- amorphous In-Ga oxide (In:Ga = 2:1), In atom (bonded to 6 O; 3.90 Å from the defect) at interstitial H (charge -1; as H on metal; nearest metals Ga at 1.7 Å, In at 1.9 Å, Ga at 3.0 Å, In at 3.2 Å and In at 3.4 Å): LAK on r2SCAN geometries (remark: such values missed their lab check, which had only other elements; a learned potential made the glass; the structure isn't a minimum in HSE06; usually not the lowest form at this charge; the sign means little, as η is near 1) quadrupole coupling C_Q of ¹¹⁵In 89 MHz
- amorphous oxide of In and Zn in the atomic ratio 5:1, In atom (bonded to 6 O at 2.13 to 2.30 Å), defect-free quenched configuration #7: r2SCAN with semicore states (remark: such values missed their lab check, which had only other elements; a learned potential made the glass) quadrupole coupling C_Q of ¹¹⁵In 169 MHz
- amorphous oxide of In and Zn in the atomic ratio 2:1, In atom (bonded to 5 O; 3.12 Å from the defect) at interstitial H (charge +1; as a hydroxyl; nearest metals Zn at 2.4 Å, Zn at 2.5 Å, Zn at 2.5 Å, In at 2.8 Å and Zn at 2.9 Å): r²SCAN (remark: such values missed their lab check, which had only other elements; a learned potential made the glass) quadrupole coupling C_Q of ¹¹⁵In 192 MHz, field-gradient asymmetry η 0.63